DFT results

Compound	Space group	System	Functional	Remark	Result
PdNiGeSi	Pmc2₁	-	PBEsol	-	heat of formation -0.51 eV atom⁻¹
keatite (SiO2)	P43212	As substituting for Si (site 1 of 2), 1 in 12	N12	-	M_tot per cell 1.001 μB; maximum local spin moment 0.247 μB
(100) V₃W₃Mo₂ surface	Immm	6.1 Å slab	r2SCAN	-	workfunction 4.03 eV
Cs₂IBr₃F₂	I4mm	-	PBEsol	-	εs 9.5
Pb2TeO5	C2/m	-	PBEsol	-	bulk modulus B 37 GPa
RhAu2Zn3	P4/mmm	neutral Au-on-Rh antisite, 24-atom cell, from the pure elements	PET-OMAD-S (machine-learned potential)	-	defect formation enthalpy ΔHf 0.45 eV
HfZrCu₂Sn₄	P4mm	Y-on-Zr substitution (Y_Zr), 1-in-4 replacement	SOGGA	-	ΔE_sub -0.39 eV
SbAsN₂O₂	P1	-	LDA	doubtful: it includes the strain energy of another functional's geometry	alloy formation enthalpy from the Cc parent compounds SbNO and AsNO -8.628 meV per atom